Computed values

* dissociative electron attachment to gas-phase TiHF3 yielding H⁻ and TiF3: ωB97M-V//ωB97X-D3(BJ) (remark: not checked against measurements) thermochemical threshold energy at 0 K 1.55 eV
* the gas-phase dissociative ionization e⁻ + RuI4 → RuI3⁺ + I + 2 e⁻: PBE0-D3(BJ)//ωB97X-D3(BJ) (remark: not checked against measurements; includes a large, rough spin-orbit shift; a ground state's spin is unsure) thermochemical threshold energy at 0 K 10.09 eV
* gas-phase dissociative ionization e⁻ + IrCp(thf) → IrCp + THF⁺ + 2 e⁻, thf: tetrahydrofuran: PBE0-D3(BJ)//ωB97X-D3(BJ) (remark: not checked against measurements; a ground state's spin is unsure) thermochemical threshold energy at 0 K 10.23 eV
* dissociative electron attachment to gas-phase SnOBr2 yielding O⁻ and SnBr2: PBE0-D3(BJ)//ωB97X-D3(BJ) (remark: not checked against measurements) thermochemical threshold energy at 0 K 0.91 eV
* gas-phase ion-pair formation e⁻ + TiCl3(NMe2) → TiCl3⁻ + NMe2⁺ + e⁻: B2GP-PLYP-D3(BJ)//ωB97X-D3(BJ) (remark: not checked against measurements; a ground state's spin is unsure; the ion is taken intact, though it has a lower isomer) thermochemical threshold energy at 0 K 10.20 eV
* gas-phase dissociative electron attachment e⁻ + AlH2(iPr) → AlH2 + iPr⁻: ωB97M-V//ωB97X-D3(BJ) (remark: not checked against measurements) thermochemical threshold energy at 0 K 3.38 eV
* dissociative electron attachment to gas-phase Sn(O2CH) giving Sn⁻ + O2CH: B2GP-PLYP-D3(BJ)//ωB97X-D3(BJ) (remark: not checked against measurements) thermochemical threshold energy at 0 K 3.15 eV
* the gas-phase ion-pair formation e⁻ + RuBr2(CO)4 → RuBr(CO)4⁺ + Br⁻ + e⁻: PBE0-D3(BJ)//ωB97X-D3(BJ) (remark: not checked against measurements) thermochemical threshold energy at 0 K 6.96 eV
* dissociative (e,2e) reaction of gas-phase TiH2F2 leading to atomic F and rearranged TiH2F⁺: CCSD(T)//ωB97X-D3(BJ) (remark: not checked against measurements; a large triples correction) thermochemical threshold energy at 0 K 13.89 eV
* gas-phase dissociative ionization e⁻ + SnCl(OMe) → SnCl + OCH3⁺ (rearranged) + 2 e⁻: CCSD(T)//ωB97X-D3(BJ) (remark: not checked against measurements) thermochemical threshold energy at 0 K 10.68 eV
* the gas-phase dissociative electron attachment e⁻ + CI → C + I⁻: PBE0-D3(BJ)//ωB97X-D3(BJ) (remark: not checked against measurements) thermochemical threshold energy at 0 K -0.10 eV
* the gas-phase dissociative electron attachment e⁻ + SiHMe2 → SiMe2 + H⁻: PBE0-D3(BJ)//ωB97X-D3(BJ) (remark: not checked against measurements) thermochemical threshold energy at 0 K 2.31 eV